| compound | symmetry | functional | elastic Debye temperature [K] |
|---|---|---|---|
| CdHgBe2Te4 | P3m1 | PBEsol | 195.6 |
| MgN₂Th | Pmmn, no. 59 | PBEsol | 360.4 |
| RhGaS | Pmn21 | PBEsol | 415.7 |
| Al₂GaSb₃ | C222₁, no. 20 | PET-OMAD-S (machine-learned potential) | 266.0 |